α-cristobalite SiO2(101) with 4.9 single silanols per nm², band of the Si-O stretch of O bonded to Hf and Si (one mode per cell) at the reacting site after the step O-H* + Hf(MeCp)2Me(OMe) → O-Hf(MeCp)2(OMe)* + CH4, 1.6 nm² cell by rev-vdW-DF2 (remark: such values missed their lab check in r2SCAN+rVV10; the product may have lower forms) => harmonic frequency 998 cm-1